Computed values

According to DFT-r2SCAN, CdSiTe4Zn (I-4) has an average volume per atom of 31.5 Å^3/atom.